Simulation summary

DFT-r2SCAN run on cubic BAs in F-43m, As on B's site next to C on As's site, charge -1 (remark: such values missed their lab check; one k-point can split like atoms by about 0.3 eV) finished: initial-state As 3d core-level binding energy shift relative to the pristine crystal for an atom 1.1 Å from the defect center = -0.24 eV, initial-state As 3d core-level binding energy shift relative to the pristine crystal for an atom 3.1 Å from the defect center = -0.02 eV, mean initial-state As 3d binding energy shift of 2 atoms at 3.2 Å from the defect centre, relative to the pristine crystal = -0.39 eV, mean initial-state As 3d binding energy shift of 3 atoms at 3.3 Å from the defect centre, relative to the pristine crystal = -0.40 eV, mean initial-state As 3d binding energy shift of 2 atoms at 3.4 Å from the defect centre, relative to the pristine crystal = -0.40 eV, mean As 3d BE shift vs. defect-free bulk in the initial-state approximation (2 atoms 3.9 Å from the defect centre, lower-valued of 2 groups at this distance) = -0.54 eV
DFT-r2SCAN run on zinc-blende GaAs in F-43m, Si on As's site next to interstitial Li, charge 0 (remark: such values missed their lab check; one k-point can split like atoms by about 0.3 eV) finished: mean initial-state As 3d binding energy shift of 3 atoms at 3.2 Å from the defect centre, relative to the pristine crystal = 0.08 eV, initial-state As 3d core-level binding energy shift relative to the pristine crystal for an atom 4.2 Å from the defect center = -0.05 eV, mean initial-state As 3d binding energy shift of 3 atoms at 5.0 Å from the defect centre, relative to the pristine crystal = -0.08 eV